DFT results

Compound & Case & Method & Remark & Result \\
\hline
am-InGaZnO$_4$ & O atom (bonded to 1 In, 1 Ga and 1 Zn; 3.83 Å from the defect) at interstitial H (charge -1; as H on metal; nearest metals In at 1.9 Å, In at 2.0 Å, Ga at 3.2 Å, Ga at 3.3 Å and Ga at 3.4 Å) & DFT-r2SCAN & not checked against measurements; a learned potential made the glass; usually not the lowest form at this charge; includes a lasting rearrangement of the glass; without the cell's charged background, about 0.2 eV higher per unit of positive charge; with the core hole its sign may differ & initial-state O 1s binding-energy shift (relative to its element's mean in the defect-free film) -0.17 eV; initial-state O 1s binding-energy shift (relative to the same atom without the defect) -0.23 eV \\
In-Ga-Zn oxide (amorphous, 1:1:4 metal atomic ratio) & O atom (bonded to 1 In, 1 Ga and 1 Zn; 2.90 Å from the defect) at an O vacancy holding one H (charge +1; as H on metal; the missing O was bonded to 1 In and 2 Zn; nearest metals Zn at 1.8 Å, In at 2.0 Å, Zn at 3.0 Å, Zn at 3.1 Å and Ga at 3.1 Å) & DFT-r2SCAN & not checked against measurements; a learned potential made the glass; without the cell's charged background, about 0.2 eV higher per unit of positive charge; with the core hole its sign may differ & initial-state O 1s binding-energy shift (relative to its element's mean in the defect-free film) -0.38 eV; initial-state O 1s binding-energy shift (relative to the same atom without the defect) 0.07 eV \\
amorphous In-Ga oxide (In:Ga = 3:1) & O atom (bonded to 2 In and 1 Ga; to 2 In and 2 Ga without the defect; 2.48 Å from the defect) at an O vacancy holding one H (charge -1; as H on metal; the missing O was bonded to 2 In and 1 Ga; nearest metals In at 2.0 Å, In at 2.0 Å, In at 3.4 Å, In at 3.4 Å and In at 3.5 Å) & DFT-r2SCAN & not checked against measurements; a learned potential made the glass; metals trap two of the electrons, and in HSE06 such forms are almost never as stable as charge +1; without the cell's charged background, about 0.2 eV higher per unit of positive charge; with the core hole its sign may differ & initial-state O 1s binding-energy shift (relative to its element's mean in the defect-free film) -0.24 eV; initial-state O 1s binding-energy shift (relative to the same atom without the defect) -0.66 eV \\
am-In$_2$O$_3$ & O atom (neighbours In at 2.03 Å (which has 4 O), In at 2.08 Å (6 O), In at 2.09 Å (5 O); 2.72 Å from the defect) at an O vacancy holding one H (charge +1; as H on metal; the missing O was bonded to 4 In; nearest metals In at 2.0 Å, In at 2.1 Å, In at 2.4 Å, In at 2.4 Å and In at 3.7 Å) & DFT-r2SCAN & not checked against measurements; a learned potential made the glass; without the cell's charged background, about 0.2 eV higher per unit of positive charge; with the core hole its sign may differ & initial-state O 1s binding-energy shift (relative to its element's mean in the defect-free film) 0.00 eV; initial-state O 1s binding-energy shift (relative to the same atom without the defect) 0.49 eV \\
In-Ga-Zn oxide (amorphous, 4:2:3 metal atomic ratio) & O atom (bonded to 1 In, 1 Ga and 1 Zn; 3.03 Å from the defect) at interstitial H (charge -1; as a hydroxyl; nearest metals Zn at 2.7 Å, Ga at 2.7 Å, Zn at 2.7 Å, In at 2.8 Å and In at 3.0 Å) & DFT-r2SCAN & not checked against measurements; a learned potential made the glass; metals trap two of the electrons, and in HSE06 such forms are almost never as stable as charge +1; includes a lasting rearrangement of the glass; without the cell's charged background, about 0.2 eV higher per unit of positive charge; with the core hole its sign may differ & initial-state O 1s binding-energy shift (relative to its element's mean in the defect-free film) -0.12 eV; initial-state O 1s binding-energy shift (relative to the same atom without the defect) 0.12 eV \\
amorphous In-Zn oxide (In:Zn = 1:3) & O atom (bonded to 2 In and 2 Zn; 3.81 Å from the defect) at an O vacancy holding two H (charge +2; as one H on metal and a hydroxyl; the missing O was bonded to 2 In and 2 Zn; nearest metals Zn at 1.8 Å, Zn at 2.3 Å, In at 2.5 Å, In at 2.6 Å and Zn at 2.8 Å) & DFT-r2SCAN & not checked against measurements; a learned potential made the glass; without the cell's charged background, about 0.2 eV higher per unit of positive charge; with the core hole its sign may differ & initial-state O 1s binding-energy shift (relative to its element's mean in the defect-free film) -0.12 eV; initial-state O 1s binding-energy shift (relative to the same atom without the defect) -0.03 eV \\
In-Ga-Zn oxide (amorphous, 5:1:6 metal atomic ratio) & O atom (bonded to 1 In and 3 Zn; 2.65 Å from the defect) at an O vacancy (charge +2; the missing O was bonded to 1 In and 3 Zn; nearest metals Zn at 1.8 Å, Zn at 2.4 Å, Zn at 2.5 Å, Zn at 2.9 Å and In at 3.2 Å) & DFT-r2SCAN & not checked against measurements; a learned potential made the glass; without the cell's charged background, about 0.2 eV higher per unit of positive charge; with the core hole its sign may differ & initial-state O 1s binding-energy shift (relative to its element's mean in the defect-free film) -0.28 eV; initial-state O 1s binding-energy shift (relative to the same atom without the defect) -0.19 eV \\
amorphous Ga2O3 & O atom (bonded to 4 Ga; 2.51 Å from the defect) at an O vacancy holding one H (charge -1; as H on metal; the missing O was bonded to 3 Ga; nearest metals Ga at 1.7 Å, Ga at 1.9 Å, Ga at 2.3 Å, Ga at 3.4 Å and Ga at 3.6 Å) & DFT-r2SCAN & not checked against measurements; a learned potential made the glass; metals trap two of the electrons, and in HSE06 such forms are almost never as stable as charge +1; without the cell's charged background, about 0.2 eV higher per unit of positive charge; with the core hole its sign may differ & initial-state O 1s binding-energy shift (relative to its element's mean in the defect-free film) 0.23 eV; initial-state O 1s binding-energy shift (relative to the same atom without the defect) 0.04 eV \\
In-Ga-Zn oxide (amorphous, 3:1:2 metal atomic ratio) & O atom (neighbours Ga at 1.85 Å (which has 4 O), In at 2.11 Å (5 O), In at 2.13 Å (6 O)), defect-free, quenched sample 4 & DFT-r2SCAN & not checked against measurements; a learned potential made the glass & initial-state O 1s binding-energy shift (relative to its element's mean in the defect-free film) -0.30 eV \\
amorphous Ga-Zn-O with Ga:Zn = 1:5 & O atom (bonded to 4 Zn; 2.61 Å from the defect) at an O vacancy holding one H (charge -1; as H on metal; the missing O was bonded to 2 Ga and 1 Zn; nearest metals Ga at 1.7 Å, Zn at 1.8 Å, Ga at 2.5 Å, Zn at 3.1 Å and Zn at 3.3 Å) & DFT-r2SCAN & not checked against measurements; a learned potential made the glass; metals trap two of the electrons, and in HSE06 such forms are almost never as stable as charge +1; without the cell's charged background, about 0.2 eV higher per unit of positive charge; with the core hole its sign may differ & initial-state O 1s binding-energy shift (relative to its element's mean in the defect-free film) -0.22 eV; initial-state O 1s binding-energy shift (relative to the same atom without the defect) -0.28 eV \\
amorphous In-Ga-Zn oxide (In:Ga:Zn = 1:1:2) & O atom (bonded to 1 Ga and 2 Zn; 3.08 Å from the defect) at an O vacancy holding two H (charge +2; as one H on metal and a hydroxyl; the missing O was bonded to 1 In, 1 Ga and 2 Zn; nearest metals In at 2.0 Å, Zn at 2.2 Å, Zn at 2.4 Å, Ga at 2.6 Å and Zn at 3.5 Å) & DFT-r2SCAN & not checked against measurements; a learned potential made the glass; includes a lasting rearrangement of the glass; without the cell's charged background, about 0.2 eV higher per unit of positive charge; with the core hole its sign may differ & initial-state O 1s binding-energy shift (relative to its element's mean in the defect-free film) 0.41 eV; initial-state O 1s binding-energy shift (relative to the same atom without the defect) 0.49 eV \\
In-Ga-Zn oxide (amorphous, 10:1:1 metal atomic ratio) & O atom (bonded to 2 In and 1 Zn; 2.89 Å from the defect) at an O vacancy (charge 0; the missing O was bonded to 3 In; nearest metals In at 1.5 Å, In at 1.9 Å, In at 2.6 Å, In at 3.0 Å and In at 3.5 Å) & DFT-r2SCAN & not checked against measurements; a learned potential made the glass; with the core hole its sign may differ & initial-state O 1s binding-energy shift (relative to its element's mean in the defect-free film) -0.19 eV; initial-state O 1s binding-energy shift (relative to the same atom without the defect) 0.23 eV \\